{"compound": "TiGeSi", "space_group": "Fdd2, orthorhombic", "method": "GAM", "calculated energy gap [eV]": 0.0}
{"compound": "gallium bismuth oxide GaBiO₄", "space_group": "Cmmm, orthorhombic", "method": "WC", "calculated energy gap [eV]": 0.0}
{"compound": "SnBr4", "space_group": "P-43m", "system": "on the lattice of SnCl4", "method": "TASK", "calculated energy gap [eV]": 3.1}
{"compound": "lead titanium tin oxide PbTi₂SnO₆", "space_group": "Amm2, orthorhombic", "method": "hybrid DFT (HSE06)", "calculated energy gap [eV]": 2.5}
{"compound": "NbBSe", "space_group": "R-3m", "method": "DFT-LDA", "calculated energy gap [eV]": 0.0}
{"compound": "Li₂InAlSe₂S₂", "space_group": "C2, monoclinic", "method": "DFT (r2SCAN)", "calculated energy gap [eV]": 3.1}
{"compound": "MoGeSi", "space_group": "C2/m, monoclinic", "method": "DFT-LDA", "calculated energy gap [eV]": 0.0}
{"compound": "magnesium nickel antimonide MgNi₂Sb", "space_group": "Immm, orthorhombic", "method": "hybrid DFT (HSE06)", "calculated energy gap [eV]": 0.0}
{"compound": "La3Sb2Te", "space_group": "P-3m1", "method": "HSE12", "calculated energy gap [eV]": 0.0}
{"compound": "sodium calcium lanthanum bromide NaCaLaBr₆", "space_group": "P3, trigonal", "system": "-1.5% biaxial strain in the (11-20) plane", "method": "hybrid DFT (HSE06)", "calculated energy gap [eV]": 4.9}
{"compound": "La₆BiPSe₄", "space_group": "C2/m, monoclinic", "method": "r2SCAN+D4", "calculated energy gap [eV]": 0.0}
{"compound": "ZrNbGe₂O₈", "space_group": "Immm, orthorhombic", "system": "at 5 GPa", "method": "r2SCAN+SOC", "calculated energy gap [eV]": 0.0}